DFT (PBE) gives FeNiGe2 (space group Pmc21) an a of 3.275 Å, a lattice parameter b of 6.032 Å, a unit-cell parameter c of 5.514 Å, a mass per unit volume of 7.922 g/cm^3, a mean nearest-neighbour distance of 2.361 Å and a minimum first-shell distance around Ge of 2.354 Å.
HSE06@PBE gives CaNb2O6 (space group R3) a computed smallest valence-to-conduction band gap at the same k-point of 5.161 eV.
As measured, LiCl (Fm-3m) has a band gap of 9.4 eV (NaCl structure). GW (G0W0 from PBEsol) gives rock-salt LiCl (space group Fm-3m) a computed Eg of 9.00 eV.
rev-vdW-DF2 gives Ge2BiSbTe5 (space group R3m) (+1.6% biaxial strain in the (0001) plane) a strain energy of 3.207 meV/atom and a mean biaxial stress (tension positive) of 1.108 GPa.
DFT-LDA predicts that NaZnHBr2 (space group Pmmm) has a computed Eg of 1.43 eV.
PBE+rVV10L predicts that SrCaSn2O6 (space group P4/mmm) has a computed Eg of 1.62 eV.
DFT-LDA predicts that TiSiC2 (space group P3m1) (-1% biaxial strain in the (0001) plane) has a strain energy of 2.166 meV/atom and a mean biaxial stress (tension positive) of -2.976 GPa.
PET-OMAD-S (machine-learned potential) gives Ga7BAs8 (space group Pm) a formation energy per atom of -0.23 eV atom⁻¹.
DFT-LDA gives Si3C2Ge (space group I-4m2) (-1.5% biaxial strain in the (001) plane) an average DOS within approximately ±0.2 eV of the Fermi level of 0.209 states/eV per atom and a mean biaxial stress (tension positive) of -4.435 GPa.
When unstrained SnO2 (rutile, P42/mnm) is measured, the highest zone-centre phonon is 782 cm⁻¹ (single crystal, B2g). rigid-ion Morse (force field) gives rutile SnO2 (+3% uniaxial strain along [001], other dimensions held) (remark: without LO-TO splitting) a highest phonon wavenumber at q = 0 (without LO–TO splitting) of 829 1/cm.
DFT (PBE) gives an ultrathin sheet of Ti3Se5S (+1% biaxial strain in its plane) an average DOS within approximately ±0.2 eV of the Fermi level of 0.222 states/eV per atom, a strain energy of 1.272 meV/atom and a mean in-plane 2D stress (positive = tensile) of 0.808 N/m.
r²SCAN+D3(BJ) gives Pt2S2SeTe (space group C2/m) (-1% uniaxial strain along [010]) a strain energy of 0.663 meV/atom and an axial stress under uniaxial loading (tensile positive) of -1.131 GPa.